DFT results

| compound | system | theory | remark | segregation energy from its most stable site in bulk Cu (negative if bound) (most stable site) [eV] |
|---|---|---|---|---|
| C at the Σ19 (331)[1-10] symmetric tilt grain boundary in fcc Cu | solute coverage of 0.9 nm⁻² | GGA-PBEsol | the same calculation in r2SCAN missed its lab check | -0.98 |